DFT results

Al3 Cu1 Ni1 Pt1 (P4mm, no. 99)
functional: HSE
computed band-gap energy: 0.00 eV

S1 Se3 Sn5 Te1 (R3m, no. 160)
functional: HSE
computed band-gap energy: 0.34 eV